crystal & symmetry & functional & calculated band gap [eV] \\
\hline
GaIn$_{3}$Te$_{3}$Se & Cm, #8 & LDA & 0.00 \\